DFT results

crystal; space group; system; method; theoretical band gap [eV]; observed
Sr2SnS3; C2/c; -; DD-r²SCANH; 3.08; -
Al4SiO8; C2/m; -; mBJ; 6.73; Al4SiO8 (mullite, Pbam): band gap 7.7 eV (single crystal, electron energy loss)
Al4CN2Se; I-42m; -; B3LYP; 1.99; -
NaBeAs; P6_3/mmc; (10-10) in-plane biaxial strain of +2%; DFT (r2SCAN); 1.56; -
RbIF6; R-3m; -; HSEsol; 5.07; -
TlIF6; R-3m; -; DFT (LDA); 3.47; -
ScCsSe2O8; P-3m1; -; PBEsol0; 6.67; -
C12H4N4S3; Pna2_1; pressurized to 4.5 GPa; DD-r²SCANH; 1.98; -
Sr2Ga2Bi; Cmmm; same cell size and shape as Sr2Sn2Bi; DFT (r2SCAN); 0.00; -
Sn2PbCdTe4; Cmmm; -; rSCAN; 0.00; -
δ-Al3Ni2; -; +1.5% shear, axes [1-100] and [0001]; hybrid DFT (HSE06); 0.00; -
Ga3As2Sb; Immm; same cell size and shape as In3As2Sb; hybrid DFT (HSE06); 0.00; -
Hg2Cd6S7Se; P3m1; -; DFT (LDA); 0.35; -
GaAl4AsSb4; Imm2; -; GW (G₀W₀@r²SCAN); 1.56; -
NbWMoS6; P3m1; +1.5% uniaxial strain parallel to [11-20]; rev-vdW-DF2; 0.00; -
Mo3Cu; Pm-3n; -; hybrid DFT (HSE06); 0.00; -